cubic Sr₂ZrTiO₆ (Fm3̄m) was studied in PBE+SOC (remark: doubtful: it includes the strain energy of another functional's geometry), where its mixing enthalpy with respect to Pm3̄m SrTiO₃ and Pm3̄m SrZrO₃ equals 2.773 meV per atom.

Within LDA, cubic Sr₄Zr₃TiO₁₂ (Im3̄m) (remark: doubtful: it includes the strain energy of another functional's geometry) is found to have a mixing enthalpy with respect to Pm3̄m SrTiO₃ and Pm3̄m SrZrO₃ of 14.17 meV per atom.